Nb3Te4 (P6_3/m), point defect Au_Nb, 1 in 12 / PBEsol / DOS within ~0.4 eV of EF 0.452 states/eV per atom
Hf4VC5 (I4/mmm), (110) facet, 9.1 Å film / vdW-DF3-opt2 / DOS within ~0.2 eV of EF 0.251 states/eV per atom
YNi4GaAl2 (R-3m), (11-20) facet, 4.0 Å film / r2SCAN / mean nearest-neighbour distance 2.406 Å / slab thickness between the outermost nuclei 2.587 Å / closest atom–atom distance 2.323 Å
SrMg2Rh (R3m), (11-20) surface, 4.6 Å film / r2SCAN / mean nearest-neighbour distance 2.649 Å / slab thickness between the outermost nuclei 3.134 Å / closest atom–atom distance 2.541 Å